Computed values

PBEsol+D3 run on Be4HgS5 (space group I-4, #82) finished: calculated minimum direct band gap = 3.233 eV
TASK run on BiSb5S2Te7 (space group Cm, #8) finished: calculated minimum direct band gap = 0.644 eV
HSE06 run on Mg6SSeTe4 (space group P3m1, #156), sheared by +3.38% between the [0001] and [11-20] axes finished: calculated minimum direct band gap = 2.640 eV, hole eff. mass (directional harmonic avg.) = 0.574 m_e, strain energy = 1.351 meV per atom, σ_shear = 0.421 GPa
HSE06+D3(BJ) run on C7H4Br2O (space group P21/m) finished: calculated minimum direct band gap = 3.044 eV, hole eff. mass (directional harmonic avg.) = 1.295 m_e